First-principles data

We ran HSE06 on NaO3RaTl (space group No. 15) and found that its calculated least direct gap is 2.24 eV, its calculated band gap with spin-orbit coupling is 2.23 eV and its calculated least direct gap with spin-orbit coupling is 2.23 eV.
We ran r2SCAN on Ge2NiTm (space group No. 63) and found that its interband ε2 (3 eV) is 14 and its interband ε2 (5 eV) is 11.
We ran r2SCAN on Ga2O8Si2Sr feldspar and found that its energy above hull is 19 meV/atom, its cohesive energy is 5.81 eV/atom and its density is 3.74 g/cm³.
We ran r2SCAN+rVV10 on LiPdCl4 (space group P-1) and found that its net magnetic moment is 0.00 μB per atom.
When C14H10N6S4Zn (space group No. 18) is calculated with r2SCAN+rVV10, the nearest neighbours (N–H) is 1.03 Å, the nearest neighbours (C–H) is 1.08 Å, the nearest neighbours (C–N) is 1.17 Å, the nearest neighbours (C–C) is 1.38 Å, the nearest neighbours (C–S) is 1.62 Å and the nearest neighbours (Zn–N) is 1.94 Å.
When Ba4Cu3O9Ti (space group No. 223) is calculated with r2SCAN+U, the volume is 14.5 Å³ per atom.
When SrFeGe2 (space group P21/m) is calculated with r2SCAN, the states at the Fermi level per eV per atom of its element (Sr 4d) is 0.21, the states at the Fermi level per eV per atom of its element (Fe 3d) is 0.97, the states at the Fermi level per eV per atom of its element (Ge 4s) is 0.026 and the states at the Fermi level per eV per atom of its element (Ge 4p) is 0.25.
We ran r2SCAN on Al13Mg16 (space group No. 8) and found that its bulk modulus is 55 GPa.
We ran r2SCAN on CeNSb (space group No. 129) and found that its nearest neighbours (Ce–N) is 2.30 Å and its nearest neighbours (Sb–Sb) is 3.05 Å.
When KLiPaS3 (space group Cmcm) is calculated with r2SCAN, the electrons per atom (filled shells, K 3p) is 6.0, the band centre from the valence band top (filled shells, K 3p) is -14.78 eV, the electrons per atom (filled shells, Pa 6d) is 2.4, the electrons per atom (filled shells, Pa 5f) is 1.8, the band centre from the valence band top (filled shells, Pa 5f) is -1.25 eV and the electrons per atom (filled shells, S 3p) is 4.8.
When AlHf4Rh (space group No. 97) is calculated with r2SCAN, the states at Fermi level with spin-orbit coupling is 0.63 per eV per atom and the cohesive energy with spin-orbit coupling is 5.93 eV/atom.
We ran r2SCAN+U on La4310 (La4Ni3O10) (space group No. 64) and found that its permittivity at 633 nm (ε1) is 2.5 and its permittivity at 633 nm (ε2) is 1.9.
We ran r2SCAN+U shifted to the HSE06 gap on V(CO3)2 (space group I-42d) and found that its calculated onset above band gap is 0.22 eV, its onset of direct absorption at 10 per μm is 3.61 eV, its direct absorption at 589 nm is 0.00 per μm and its efficiency of an ideal solar cell 0.5 μm thick by direct absorption is 10.5 %.
When TaMoC (space group P4/nmm) is calculated with r2SCAN, the bulk modulus is 291 GPa.
We ran r2SCAN+U on NiO6PoPt (space group No. 102) and found that its formation energy is -0.90 eV per atom.
We ran r2SCAN+rVV10 on SeAt (space group P-1) and found that its mean electron effective mass is 0.33 electron masses.